Calculated properties

compound	symmetry	case	functional	result	measured
Ag1 Hg1 Pd2	No. 123	-	r2SCAN	ΔEf -0.2 eV per atom	-
CuIn2Al2F15	R-3c	-	r²SCAN+rVV10	ΔEf -3.0 eV per atom	-
half-Heusler HfPdSn	F-43m	-	the study of doping limits (r²SCAN+rVV10, against HSE06's band edges)	p-type Fermi level limit above Ev -0.68 eV; n-type Fermi-level pinning position below the conduction band edge -0.73 eV	-
O12 Ta3 Tl4 W1	No. 166	neutral O monovacancy (V_O)	r²SCAN+rVV10	ΔM_tot per vacancy 1.32 μ_B	-
C2 Hf1 Sc1	No. 166	-	r2SCAN	ΔEf -0.7 eV per atom	-
D03 TaW3	-	-	r²SCAN+rVV10	ΔEf -0.1 eV per atom	-
N3 W1 Y1	No. 15	-	r2SCAN	ΔEf -1.2 eV per atom	-
Au1 Co2 Pt1 Ta3(100)	No. 65	-	r2SCAN	E_vac − EF 4.8 eV	-
N8 Sc3 Ti4 W1	No. 166	-	r2SCAN	ΔEf -1.8 eV per atom	-
As2 Cs3 Sc1	No. 72	-	r2SCAN	mean atomic volume 41 Å^3/atom	-
ordered Hg0.2Zn0.8Te	No. 82	-	r2SCAN	mean atomic volume 30 Å^3/atom	-
RbKLi2O2	P4/nmm	-	r²SCAN+rVV10	bulk modulus B 37 GPa	-
Cr4 Li1 N5	No. 12	-	r2SCAN	maximum on-site magnetic moment 2.24 μ_B; saturation magnetization 0.00 T; abs(P(EF)) 0.00 %; ferromagnetic stabilization energy relative to the lowest competing magnetic order -89 meV per magnetic atom	-
Be2 O4 Sn1	No. 148	-	r2SCAN	mean atomic volume 10 Å^3/atom	-
Al1 Li1 Si1 Te4(121)	No. 82	-	r²SCAN+rVV10	surface energy σ 0.5 J m-2	-
Bi2 Mg5 Te2(203)	No. 137	-	r²SCAN+rVV10	surface energy σ 0.6 J m-2	-
Ba4TiTe2O12	R-3m	-	r2SCAN	density 5.72 g/cc; atomisation energy per atom 5.11 eV per atom	-
Ca1 Pb1 Te2	No. 141	-	r²SCAN+rVV10	density 6.27 g/cc; energy above the convex hull of competing phases 13 meV/atom; atomisation energy per atom 3.78 eV per atom	-
Al5 As9 In4	No. 119	-	r2SCAN	donor level depth EC − ED (hydrogenic model) 8.4 meV; effective donor Bohr radius aD 70.8 Å; ε_static (point-charge screening) 12.0	-
Ba7 Mn1 Mo7 Na1 O32	No. 81	-	r²SCAN+rVV10	ΔEf -2.6 eV per atom	-
As2 Cd1 O6	No. 162	gap: G0W0, wavelength: 589, thickness: 500	r²SCAN+rVV10 with independent particles and G0W0's gap, at 589 nm	sub-direct-gap refractive index n(589 nm) 1.88; birefringence Δn at 589 nm for a photon energy below the direct gap 0.049	-
B4 Ba1 H1 N5	No. 62	-	r2SCAN	area-weighted mean surface energy from the Wulff construction 0.66 J m-2; relative area of the most exposed facet family in the Wulff construction 49 %; particle flatness (Wulff model) 1.28; elongation of the equilibrium crystal habit 3.75; sphericity of the equilibrium crystal shape 0.71; formation energy at a particle size of 5 nm -1.109 eV per atom	-
N2 Ni1 O6(011)	No. 14	-	r²SCAN+U+rVV10	ionization energy 6.6 eV	-
rutile GeO2	No. 136	-	r2SCAN	ΔEf -1.8 eV per atom	formation enthalpy = -580 kJ/mol (α, tetragonal)
RuIrSn6	C2221	-	r2SCAN	net spin moment 0.0 Bohr magnetons per atom	-
Ge1 Rh1(010)	No. 62	-	r2SCAN	surface energy σ 1.6 J m-2	-
Ir1 O4 Ta1	No. 43	-	HSE06	calculated VBM–CBM gap 2.3 eV	-
Be8(SeO5)(SeO4)7	P1	-	r2SCAN	shear modulus 28 GPa; modulus of elasticity in tension 66 GPa	-
Sc10Zr5Ru10Ag9Al	I4	-	r2SCAN	net spin moment 0.0 Bohr magnetons per atom	-
B2 O6 Si1 Sr1	No. 72	-	r2SCAN	ΔEf -2.9 eV per atom	-
B2 Rh2 Ta1	No. 152	-	r2SCAN	net spin moment 0.0 Bohr magnetons per atom	-
Ti5Re4	P-3m1	-	r2SCAN	density 11.82 g/cc; energy above the convex hull of competing phases -4 meV/atom; atomisation energy per atom 6.39 eV per atom; DOS at the Fermi level 0.74 per eV per atom	-